Simulation summary

Calculations on a neutral S vacancy in 2H-WS2 (space group P63/mmc) (S-rich) with r²SCAN+D4 yield an E_f of 3.2 eV. With DFT (r2SCAN), we obtain for a neutral O vacancy in K3PtO4 (space group I4/mmm) (O-rich) an E_f of 1.7 eV. With DFT (r2SCAN), we obtain for a neutral missing nitrogen atom (v_{N}) in MnN5Zr4 (space group I4/m, No. 87) (N-rich conditions) an E_f of 3.2 eV. With r²SCAN+U, we obtain for a neutral O vacancy in NiTa2O6 (space group P321) (O-rich) an E_f of 6.3 eV. With DFT (r2SCAN), we obtain for a neutral missing sulfur atom (v_{S}) in Ca4S2Si (space group Cmcm, No. 63) (S-rich conditions) an E_f of 5.1 eV. Calculations on a neutral O vacancy in TlLaCu6Al8O24 (space group Pm-3) (O-rich) with DFT (r2SCAN) yield an E_f of 2.5 eV. Calculations on a neutral missing oxygen atom (v_{O}) in Mn3O20Ta7 (space group Cmmm, No. 65) (O-rich conditions) with DFT (r2SCAN) yield an E_f of 5.7 eV. Calculations on a neutral missing zinc atom (v_{Zn}) in S4SiZn2 (space group C2, No. 5) (Zn-rich conditions) with DFT (r2SCAN) yield an E_f of 2.5 eV. With DFT (r2SCAN), we obtain for a neutral missing aluminum atom (v_{Al}) in AlBr6LiNi (space group R3, No. 146) (Al-rich conditions) an E_f of 7.0 eV. Calculations on a neutral missing oxygen atom (v_{O}) in AlCd2O6Ta (space group R3, No. 146) (O-rich conditions) with DFT (r2SCAN) yield an E_f of 4.8 eV. Calculations on a neutral missing palladium atom (v_{Pd}) in AgHfPd2 (space group I4/mmm, No. 139) (Pd-rich conditions) with DFT (r2SCAN) yield an E_f of 2.5 eV. With r²SCAN+rVV10, we obtain for a neutral Al vacancy in GaAlTe2 (space group P63mc) (Al-rich) an E_f of 1.7 eV. With DFT (r2SCAN), we obtain for a neutral missing sulfur atom (v_{S}) in Ba2NaS4SiSr2 (space group P-4, No. 81) (S-rich conditions) an E_f of 5.0 eV. With DFT (r2SCAN), we obtain for a neutral La vacancy in La3Ag4Zn2As6 (space group P31m) (La-rich) an E_f of 6.0 eV. With DFT (r2SCAN), we obtain for a neutral missing oxygen atom (v_{O}) in CuLuO6Y2 (space group P-1, No. 2) (O-rich conditions) an E_f of 2.2 eV. With DFT (r2SCAN), we obtain for a neutral missing zinc atom (v_{Zn}) in H4O3Zn3 (space group Imm2, No. 44) (Zn-rich conditions) an E_f of 0.0 eV. Calculations on a neutral missing nitrogen atom (v_{N}) in Li13N12Zn11 (space group P3m1, No. 156) (N-rich conditions) with DFT (r2SCAN) yield an E_f of 0.3 eV. With DFT (r2SCAN), we obtain for a neutral missing boron atom (v_{B}) in B2Eu3O6 (space group C2/c, No. 15) (B-rich conditions) an E_f of 0.8 eV.